First-principles data

W$_{2}$MoTe$_{6}$ (space group P$\bar{6}$m2) by r2SCAN+rVV10 → electron density of states mass 2.5 m_e, effective density of conduction states at 300 K 1e+20 per cm³, distance to the next conduction band 0.16 eV, hole mass 0.74 m_e, hole density of states mass 1.3 m_e, effective density of valence states at 300 K 3.7e+19 per cm³
SrLaO2At (space group P21/m) by r2SCAN+rVV10 → electron density of states mass 0.33 m_e, effective density of conduction states at 300 K 4.8e+18 per cm³, distance to the next conduction band 0.96 eV, hole mass 1.8 m_e, hole density of states mass 5.3 m_e, effective density of valence states at 300 K 3.1e+20 per cm³
C$_{7}$H$_{3}$Li$_{2}$NO$_{4}$ (space group C2/c) by r2SCAN+rVV10 → electron density of states mass 9.0 m_e, effective density of conduction states at 300 K 6.8e+20 per cm³, distance to the next conduction band 0.00 eV, hole mass 34 m_e, hole density of states mass 19 m_e, effective density of valence states at 300 K 2.1e+21 per cm³
K$_{2}$Sm$_{2}$NpSe$_{6}$ (space group C2/m) by r2SCAN+rVV10 → electron density of states mass 6.3 m_e, effective density of conduction states at 300 K 3.9e+20 per cm³, distance to the next conduction band of its spin 0.00 eV, hole mass 6.3 m_e, hole density of states mass 8.4 m_e, effective density of valence states at 300 K 6.1e+20 per cm³
Ag$_{2}$GeSeS$_{2}$ (space group Cmc2$_{1}$) by DFT (r2SCAN) → electron density of states mass 0.16 m_e, effective density of conduction states at 300 K 1.5e+18 per cm³, distance to the next conduction band 1.07 eV, hole mass 0.95 m_e, hole density of states mass 1.6 m_e, effective density of valence states at 300 K 5.3e+19 per cm³
NaPmIn$_{2}$I$_{6}$ (space group R3) by r2SCAN+rVV10 → electron density of states mass 4.4 m_e, effective density of conduction states at 300 K 2.3e+20 per cm³, distance to the next conduction band 0.00 eV, hole mass 2.2 m_e, hole density of states mass 2.5 m_e, effective density of valence states at 300 K 9.9e+19 per cm³
SrRh2O4 (space group Pnma) by DFT (r2SCAN) → electron density of states mass 1.1 m_e, effective density of conduction states at 300 K 2.9e+19 per cm³, distance to the next conduction band 0.39 eV, hole mass 5.8 m_e, hole density of states mass 8.7 m_e, effective density of valence states at 300 K 6.4e+20 per cm³
CaLa$_{2}$Fe$_{3}$O$_{9}$ (space group Pnma) by r2SCAN+U → electron density of states mass 1.9 m_e, effective density of conduction states at 300 K 6.7e+19 per cm³, distance to the next conduction band of its spin 0.43 eV, hole mass 1.1 m_e, hole density of states mass 2.1 m_e, effective density of valence states at 300 K 7.9e+19 per cm³
C$_{10}$H$_{20}$CdN$_{10}$O$_{10}$ (space group P$\bar{1}$) by r2SCAN+rVV10 → electron density of states mass 11 m_e, effective density of conduction states at 300 K 9.1e+20 per cm³, distance to the next conduction band 0.17 eV, hole mass 48 m_e, hole density of states mass 18 m_e, effective density of valence states at 300 K 1.9e+21 per cm³
Cu$_{2}$HgSiTe$_{2}$Se$_{2}$ (space group Fmm2) by r2SCAN+rVV10 → electron density of states mass 0.16 m_e, effective density of conduction states at 300 K 1.5e+18 per cm³, distance to the next conduction band 1.86 eV, hole mass 0.74 m_e, hole density of states mass 1.3 m_e, effective density of valence states at 300 K 3.7e+19 per cm³
LiGaPaBr$_{6}$ (space group P$\bar{3}$1c) by r2SCAN+rVV10 → electron density of states mass 16 m_e, effective density of conduction states at 300 K 1.6e+21 per cm³, distance to the next conduction band of its spin 0.00 eV, distance to the conduction bottom of the other spin 0.40 eV, hole density of states mass 22 m_e, effective density of valence states at 300 K 2.5e+21 per cm³
BaSrHgAs$_{2}$ (space group Cmc2$_{1}$) by r2SCAN+rVV10 → electron density of states mass 0.14 m_e, effective density of conduction states at 300 K 1.3e+18 per cm³, distance to the next conduction band 0.77 eV, hole mass 0.32 m_e, hole density of states mass 0.40 m_e, effective density of valence states at 300 K 6.2e+18 per cm³
strontium sulfoaluminate (Sr$_{4}$Al$_{6}$O$_{12}$(SO$_{4}$)) (space group I$\bar{4}$3m) by DFT (r2SCAN) → electron density of states mass 0.47 m_e, effective density of conduction states at 300 K 8.2e+18 per cm³, distance to the next conduction band 2.08 eV, hole mass 21 m_e, hole density of states mass 26 m_e, effective density of valence states at 300 K 3.3e+21 per cm³
C$_{14}$H$_{13}$O$_{5}$P (space group P$\bar{1}$) by r2SCAN+rVV10 → electron density of states mass 6.4 m_e, effective density of conduction states at 300 K 4.1e+20 per cm³, distance to the next conduction band 0.46 eV, hole mass 8.7 m_e, hole density of states mass 8.3 m_e, effective density of valence states at 300 K 6e+20 per cm³
NaFe(PO4)F (space group C2/c) by r2SCAN+U → electron density of states mass 38 m_e, effective density of conduction states at 300 K 5.9e+21 per cm³, distance to the next conduction band of its spin 0.00 eV, hole mass 2.3 m_e, hole density of states mass 2.3 m_e, effective density of valence states at 300 K 8.5e+19 per cm³
double perovskite NaCa$_{2}$IO$_{6}$ by DFT (r2SCAN) → electron density of states mass 0.73 m_e, effective density of conduction states at 300 K 1.6e+19 per cm³, distance to the next conduction band 0.49 eV, hole mass 18 m_e, hole density of states mass 25 m_e, effective density of valence states at 300 K 3.1e+21 per cm³